Within r²SCAN, W at the Σ3 (112) symmetric tilt boundary with a [11̄0] tilt axis in fcc iridium (1.38 solute atoms per nm²) (remark: this method missed its lab check; the solute's site lies off the boundary plane) is found to have a segregation energy from its most stable site in bulk Ir (negative if bound) (most stable site) of 0.10 eV.
Within RPBE, Cl diffusion along the Ir(111)/Ti-terminated TiN(111) coincidence interface (matched at 16:13 surface cells, rotated by 13.9°, TiN strained by 0.8% and 0.8%) (remark: the same calculation in r2SCAN missed its lab check; an idealized interface) is found to have a segregation energy from its most stable site in bulk Ir (negative if bound) of -2.08 eV.
Within GGA-PBEsol, C diffusion along the coincidence interface of Ir(111) with N-terminated wurtzite AlN(000-1) (matched at 4:3 surface cells, rotated by 30°, AlN strained by 1% and 1%) (remark: the same calculation in r2SCAN missed its lab check; an idealized interface) is found to have a segregation energy from its most stable site in bulk Ir (negative if bound) of -1.57 eV.
Within GGA-PBEsol, interphase-boundary diffusion of Mo along coincidence-matched Ir(111)/O-terminated α-quartz SiO₂(0001) (matched at 13:4 surface cells, rotated by 13.9°, SiO2 strained by -0.4% and -0.4%) (remark: the same calculation in r2SCAN missed its lab check; an idealized interface; metastable, as the host can rebuild around the defect) is found to have a segregation energy from its most stable site in bulk Ir (negative if bound) of -1.20 eV.
O diffusion along the coherent interface of Ir(111) with Ru(0001) (matched at 1:1 surface cells, rotated by 0°, Ru strained by 0.5% and 0.5%) was studied in GGA-PBEsol (remark: the same calculation in r2SCAN missed its lab check; an idealized interface), where its segregation energy from its most stable site in bulk Ir (negative if bound) equals -0.79 eV.
Within GGA-PBEsol, S diffusion along the coincidence interface of Ir(111) with bcc Ta(110) (matched at 6:5 surface cells, rotated by 19.5°, Ta strained by 0.8% and -1.3%) (remark: the same calculation in r2SCAN missed its lab check; an idealized interface; metastable, as the host can rebuild around the defect; the defect probably lies lower away from the interface) is found to have a segregation energy from its most stable site in bulk Ir (negative if bound) of -1.55 eV.